formula & system & functional & remark & log10 of the surface mass-transport diffusivity δD in cm³/s at 100 °C (across [-110], stoichiometric crystal) & log10 of the surface mass-transport diffusivity δD in cm³/s at 300 °C (across [-110], stoichiometric crystal) & log10 of the surface mass-transport diffusivity δD in cm³/s at 400 °C (across [-110], stoichiometric crystal) \\
\hline
Ni adatom on Ni/Si-terminated fluorite NiSi2(331) & unreconstructed surface, lowest-energy termination & RPBE + transition-state theory with r²SCAN vibrations & the same calculation in r2SCAN missed its lab check on pure metals' adatoms; which defect holds an off-stoichiometry is unsure; a lower path may exist; this ideal face wouldn't be stable in equilibrium & -47.2 & -33.2 & -29.4 \\